We ran r2SCAN meta-GGA on CuNbO3 [Cc] and found that its calculated VBM–CBM gap is 1.0 eV. In the lab, CuNbO3 (C2/m) shows a band gap of 2.0 eV (approximate value).

We ran DFT (PBE) on BaCuRuAs2 [I-4m2] (uniaxial strain ε = +3% along [001]) and found that its calculated VBM–CBM gap is 0.0 eV.